First-principles data

α-quartz SiO2(10-10) with 7.6 vicinal silanols per nm², etch step (*O)2SiF2 + HF(g) + HF(g) → (*O)SiF3 + *OH + HF(g) (HF breaking the Si-O back bond, with a second HF as the proton's relay; once the site has reacted with 1 HF), 1.31 nm² cell | rev-vdW-DF2//r²SCAN+rVV10 (remark: not checked against measurements) | co-adsorption energy of both molecules before reaction (negative if bound) -1.26 eV | reaction energy (from the separated reactants to the separated products) 0.07 eV | reaction energy (from the separated reactants to the separated products, at the best site found) -0.56 eV | reaction energy (from the separated reactants to the adsorbed products, before desorption) -0.18 eV
amorphous Si3N4 terminated with 4.3 F atoms and 4.3 NH groups per nm², etch step (*N)2(*NH)SiF + HF(g) + NH3(g) → (*N)2SiF2···*NH2 + NH3(g) (HF adding across the Si-N back bond (to *NH), with NH3 as the proton's relay), at the reacting Si, whose initial neighbours F, N, N and N sit at 1.59, 1.69, 1.80 and 1.84 Å, lateral cell area 1.16 nm² | RPBE//r²SCAN+rVV10 (remark: not checked against measurements; one patch of a glass that a learned potential made; one site of one small amorphous model; the surface is metastable, as it has a lower form) | co-adsorption energy of both molecules before reaction (negative if bound) -0.76 eV
SH,H-co-terminated Ge(100)-(2×1), one SH and one H per dimer, with same-side placement of every SH in the row, etch step (*Ge)2(*GeH)Ge(SH) + H2O(g) + H2O(g) → (*Ge)(*GeH)Ge(OH)(SH) + *GeH + H2O(g) (H2O breaking the Ge-Ge back bond, with a second H2O as the proton's relay), site atom Ge initially bonded to S (2.26 Å) and three Ge (2.45, 2.46, 2.50 Å), 1.28 nm² supercell | rev-vdW-DF2//r²SCAN+rVV10 (remark: not checked against measurements) | co-adsorption energy of both molecules before reaction (negative if bound) -0.89 eV | reaction energy (from the separated reactants to the separated products) 0.71 eV | reaction energy (from the separated reactants to the separated products, at the best site found) 0.56 eV | reaction energy (from the separated reactants to the adsorbed products, before desorption) 0.23 eV